- hydrogen interstitial near the heterointerface of an amorphous HfO2 film on amorphous SiO2, d = 0.5 Å from interface 2 into a-SiO2, bonding: 1 O (q = +1), 1 Si (q = -1), EF = VBM of a-HfO2, reference: molecular H2: HISS (remark: one site in one model; the H stays a proton, with its electrons on the stack's own atoms; not checked against measurements) E^f (q = 0) 2.11 eV
- SiH3O⁻ formation from gaseous SiF(OSiH3) by electron-induced ion-pair dissociation, leaving SiF⁺: B2GP-PLYP-D3(BJ)//ωB97X-D3(BJ) (remark: not checked against measurements) 0 K thermochemical threshold energy 9.85 eV